Q: What does r2SCAN give for ZrFe6Ge6 [P6/mmm] (-2.4% biaxial strain parallel to (11-20))?
A: The magnetic moment is 1.07 μ_B/atom.

Task: estimate the PET-OMAD-S (machine-learned potential) result for Ga2InSbAs2 [P3m1] (remark: without LO-TO splitting).
Answer: top zone-centre optical mode 241 cm^-1

Task: estimate the PBEsol result for Sc2AlN3 [I4/mmm].
Answer: calculated minimum direct band gap 0.371 eV

Q: What does PBE give for CdMnTe2 [P-4m2]?
A: The CBM effective mass is 0.66 mₑ.

Q: What does PBEsol give for Co2PdPtNi2 [P3m1] (uniaxial strain ∥ [0001]: -1.6%)?
A: The mean density of states in a window of roughly ±0.2 eV centred on EF is 1.184 states/eV per atom, the electron spin polarization in an energy window around EF is -71.24 %, the largest single-site spin moment (m_max) is 1.854 μ_B, the strain energy is 3.369 meV atom⁻¹ and the longitudinal stress in uniaxial tension (+) or compression (−) is -5.527 GPa.

Q: What does LDA give for Hf2TiS6 [C2/m] (+1% biaxial strain in the (001) plane)?
A: The atomic volume is 19.9 A^3/atom.

Task: estimate the LDA result for YGa2N3 [P-3m1].
Answer: shear modulus (VRH average) 93.21 GPa, Hill-averaged Young's modulus 243.4 GPa, elastic modulus C11 369.3 GPa, elastic modulus C12 146.9 GPa and elastic modulus C13 106.6 GPa

Q: What does PET-OMat-S (machine-learned potential) give for ordered Cd0.5Zn0.5O [P3m1] (+1.5% biaxial strain parallel to (0001)) (remark: without LO-TO splitting)?
A: The top zone-centre optical mode is 497 cm^-1.